DFT results

monoclinic LaTaO4 (space group P21/c), (001) surface, 3.8 Å film | PBEsol | mean distance to the nearest neighbour: 1.960 Å | distance between the film's outermost nuclei: 3.283 Å | shortest distance between two atoms: 1.815 Å
GeBiSbTe4 (space group R3m, #160), two-dimensional (2D) nanosheet, thickness 1 layer | rev-vdW-DF2 | mean distance to the nearest neighbour: 2.994 Å | height between the outermost atoms: 11.23 Å | lattice constant a: 4.268 Å
Ga2Ge2O7 (space group C2/c, #15), (0 0 1) slab, film thickness 9.3 Å | PBE | mean distance to the nearest neighbour: 1.778 Å | distance between the film's outermost nuclei: 7.858 Å | shortest distance between two atoms: 1.728 Å
orthorhombic MgGeN2 (space group Pna21), (100) surface, 10.9 Å film | LDA | mean distance to the nearest neighbour: 1.853 Å | distance between the film's outermost nuclei: 9.277 Å | shortest distance between two atoms: 1.745 Å